## monoclinic hafnium oxide [P2$_1$/c], nitrogen-on-oxygen substitution next to a strontium-on-hafnium substitution, charge +3, at a 3-fold site of O, C1 symmetry
HSE06 at r2SCAN's lattice results
mean separation of the defect's nitrogen atom from 2 neighbouring oxygen atoms: 1.247 Å

## c-indium oxide, nitrogen in an interstitial position, charge +2, C1 symmetry
r2SCAN results
mean separation of the defect's nitrogen atom from 2 neighbouring oxygen atoms: 1.350 Å
total spin moment m$_{spin}$: 1 Bohr magnetons